{"formula": "Ba3Cu", "sg": "P4/mmm", "xc": "DFT (r2SCAN)", "volume per atom [Å³/atom]": 46.3}
{"formula": "BaCe2ZnN4", "sg": "Cmcm", "xc": "DFT (r2SCAN)", "volume per atom [Å³/atom]": 16.2}
{"formula": "Sr2IrPdIn4", "sg": "Amm2", "xc": "DFT (r2SCAN)", "volume per atom [Å³/atom]": 24.5}
{"formula": "PaInGe2", "sg": "P4/mmm", "xc": "DFT (r2SCAN)", "volume per atom [Å³/atom]": 21.0}
{"formula": "Pd3Bi", "sg": "I4/mmm", "xc": "DFT (r2SCAN)", "volume per atom [Å³/atom]": 17.3}
{"formula": "Pd2PtGa2", "sg": "Cmc2_1", "xc": "DFT (r2SCAN)", "volume per atom [Å³/atom]": 15.1}
{"formula": "Ta3Zn2N", "sg": "P4_132", "xc": "DFT (r2SCAN)", "volume per atom [Å³/atom]": 14.0}
{"formula": "Hf2MnRh", "sg": "P4/mmm", "xc": "DFT (r2SCAN)", "volume per atom [Å³/atom]": 16.3}
{"formula": "BaPtCuZn", "sg": "R3m", "xc": "DFT (r2SCAN)", "volume per atom [Å³/atom]": 23.1}
{"formula": "W2MnFe5B2", "sg": "P4/mbm", "xc": "DFT (r2SCAN)", "volume per atom [Å³/atom]": 10.6}
{"formula": "Y2Pd3ZnSi4", "sg": "P-4m2", "xc": "DFT (r2SCAN)", "volume per atom [Å³/atom]": 17.1}
{"formula": "Cd3SeS2", "sg": "Fdd2", "xc": "r²SCAN+rVV10", "volume per atom [Å³/atom]": 26.1}
{"formula": "Ba2Pd3AgIn4", "sg": "P-4m2", "xc": "DFT (r2SCAN)", "volume per atom [Å³/atom]": 25.2}
{"formula": "K3NpCl6", "sg": "P2_1/c", "xc": "r²SCAN+U", "volume per atom [Å³/atom]": 32.3}
{"formula": "Gd3WB7", "sg": "Cmcm", "xc": "DFT (r2SCAN)", "volume per atom [Å³/atom]": 12.2}
{"formula": "Na5CrBr8", "sg": "Cmmm", "xc": "r²SCAN+U+rVV10", "volume per atom [Å³/atom]": 27.8}